Computed values

compound & case & method & remark & IP (surface near the dopants) [eV] & ionisation energy of the far face [eV] & E_vac − E_CBM at the surface near the dopants [eV] & electron affinity (EA) at the face farther from the dopants [eV] & calculated energy band gap (counting any surface states) [eV] \\
\hline
a free-standing (001) film of 6 cation layers cut from monoclinic (P21/c) HfO2 & 2×1 cell, bare, doped with 1 Zr for Hf per 53 Å² cell, dopants in the second cation layer & r²SCAN+rVV10 & not checked against measurements; the k-mesh can miss a band edge & 7.38 & 7.40 & 3.21 & 3.23 & 4.17 \\